Computed values

a free-standing (001) film of 5 cation layers cut from tetragonal (P42/nmc) ZrO2, indexed on a 3.6 × 3.6 × 5.2 Å cell, bare; r²SCAN+rVV10 (remark: not checked against measurements; rough); ΔE(S→T): 4.7 eV
amorphous InGaZnO_x (In/Ga/Zn molar ratio 4/1/1), Ga atom (bonded to 4 O at 1.83 to 1.88 Å), quenched, defect-free, sample ID 2; HSE06 on r²SCAN geometries (remark: such values missed their lab check; a learned potential made the glass); ⁷¹Ga quadrupole coupling C_Q (eQV_zz/h): 11.8 MHz
C/O co-substituted wurtzite-type Al$_{0.75}$Sc$_{0.25}$N with anion fractions x_C = 2.08% and x_O = 2.08%, fully relaxed, single Al$_{36}$Sc$_{12}$CN$_{46}$O SQS; r²SCAN+rVV10; mean in-plane Born effective charge of Al (plane normal to c): 2.61 e; mean Z*$_{zz}$ of Al (z ∥ c): 2.72 e; mean in-plane Born effective charge of Sc (plane normal to c): 2.96 e; mean Z*$_{zz}$ of Sc (z ∥ c): 3.38 e; mean in-plane Born effective charge of N (plane normal to c): -2.71 e; mean Z*$_{zz}$ of N (z ∥ c): -2.88 e
gaseous IrCp(N2)⁺, doublet, cation of: (cyclopentadienyl)(dinitrogen)iridium; ωB97X-D3(BJ); zero-point vibrational energy: 2.531 eV